| Compound | Space group | Theory | Remark | Highest zone-center phonon [cm-1] |
|---|---|---|---|---|
| monoclinic ScIn3Ga2As6 | Cm, no. 8 | PET-OMAD-S+D3(BJ) (machine-learned potential) | without LO-TO splitting | 295 |
| trigonal NiZnPb2 | P-3m1, no. 164 | DFT-PBEsol | without LO-TO splitting | 202 |